DFT results

LAK on r²SCAN geometries run on a-InGaZnO4 at a low density of 5.53 g/cm³, O atom (bonded to 1 In, 1 Ga and 1 Zn; 3.86 Å from the defect) at interstitial H (charge -1; as a hydroxyl; nearest metals Zn at 2.3 Å, Zn at 2.4 Å, Ga at 3.0 Å, In at 3.0 Å and Zn at 3.0 Å) (remark: such values missed their lab check; a learned potential made the glass; metals trap two of the electrons, and in HSE06 such forms are almost never as stable as charge +1; includes a lasting rearrangement of the glass) finished: ¹⁷O quadrupolar coupling constant C_Q = 5.31 MHz